Computed values

1. a-InGaZnO₄, O atom (neighbours Ga at 1.85 Å (which has 4 O), Ga at 1.86 Å (4 O), Zn at 2.00 Å (4 O); 2.83 Å from the defect) at an O vacancy (charge +2; the missing O was bonded to 1 In and 2 Ga; nearest metals In at 2.1 Å, Ga at 2.6 Å, Ga at 2.7 Å, Ga at 2.8 Å and Zn at 3.0 Å): r2SCAN with a full core hole (remark: such values missed their lab check; a learned potential made the glass; includes a lasting rearrangement of the glass) shift of the onset of the O K-edge absorption (relative to the same atom without the defect) -0.42 eV, shift of the centroid of the O K-edge absorption (relative to the same atom without the defect) -0.12 eV